When SiSn(001) (#95) (5.9 Å slab, dangling bonds saturated with H) is calculated with MS-B86bl, the electron affinity is 3.13 eV.

We ran DFT-HSE06 on the (100) surface of Cd4AsSe2I (I-42m) (9.3 Å film) and found that its electron affinity is 3.60 eV.

When a two-dimensional crystal of AsSSi (#2) (2 layers thick) is calculated with HSE06+D3, the electron affinity is 3.63 eV.

When a two-dimensional crystal of H2ILa (#166) (2 layers thick) is calculated with r²SCAN+rVV10, the electron affinity is 3.76 eV.

When the (100) surface of Tl2ZnF4 (I4/mmm) (10.3 Å film) is calculated with EV93, the electron affinity is 2.27 eV.

When F3InMn(100) (#40) (4.1 Å thick layer) is calculated with DFT-r2SCAN (remark: not the ground state), the electron affinity is 2.66 eV.

We ran DFT-HSE06 on F2H3K5(010) (#12) (7.7 Å thick layer) and found that its electron affinity is 0.73 eV.

We ran r²SCAN+rVV10 on the (100) surface of rubidium tetrachlorochromate(II) (#139) (7.4 Å thick layer) and found that its electron affinity is 3.50 eV.

When CdPb2S3(001) (#71) (12.1 Å thick layer) is calculated with DFT-HSE06, the electron affinity is 3.02 eV.

When germanium disulfide(100) (#43) (6.4 Å thick layer) is calculated with DFT-r2SCAN, the electron affinity is 4.18 eV.

We ran r²SCAN+rVV10 on BC3Sc3(110) (#123) (4.7 Å thick layer) and found that its electron affinity is 3.49 eV.

We ran HSE12 on cesium tetrabromogallate(100) (#62) (6.1 Å thick layer) and found that its electron affinity is 2.45 eV.

When the (11-20) surface of Zn3S2Te (P3m1) (4.0 Å film) is calculated with optB88-vdW, the electron affinity is 2.97 eV.

When CaHgO2(11-20) (#166) (7.1 Å thick layer) is calculated with HSE12, the electron affinity is 1.76 eV.

When barium molybdate(001) (#11) (7.5 Å thick layer) is calculated with HISS+SOC, the electron affinity is 0.91 eV.

We ran DFT-HSE06 on the (100) surface of MgSO4 (I-4) (13.1 Å film) and found that its electron affinity is 2.82 eV.